{"formula": "non-crystalline In–Ga–Zn oxide with [In]:[Ga]:[Zn] = 1:1:4", "case": "O atom (bonded to 1 In, 1 Ga and 2 Zn; 2.88 Å from the defect) at an O vacancy holding two H (charge +2; as one H on metal and a hydroxyl; the missing O was bonded to 1 Ga and 2 Zn; nearest metals Ga at 1.8 Å, Zn at 1.9 Å, Zn at 2.9 Å, Ga at 3.3 Å and Zn at 3.4 Å)", "xc": "r²SCAN", "remark": "not checked against measurements; a learned potential made the glass; without the cell's charged background, about 0.2 eV higher per unit of positive charge; with the core hole its sign may differ", "initial-state O 1s core-level binding energy shift relative to the O average in the defect-free film [eV]": 0.45, "initial-state chemical shift of the O 1s XPS binding energy from the same atom's defect-free value [eV]": -0.03}
{"formula": "non-crystalline In–Ga–Zn oxide with [In]:[Ga]:[Zn] = 1:1:2", "case": "O atom (bonded to 1 Ga and 3 Zn; 3.40 Å from the defect) at an O vacancy (charge 0; the missing O was bonded to 2 In and 2 Zn; nearest metals Zn at 1.7 Å, In at 2.2 Å, In at 2.6 Å, Zn at 3.0 Å and Ga at 3.1 Å)", "xc": "r²SCAN", "remark": "not checked against measurements; a learned potential made the glass; with the core hole its sign may differ", "initial-state O 1s core-level binding energy shift relative to the O average in the defect-free film [eV]": 0.20, "initial-state chemical shift of the O 1s XPS binding energy from the same atom's defect-free value [eV]": -0.20}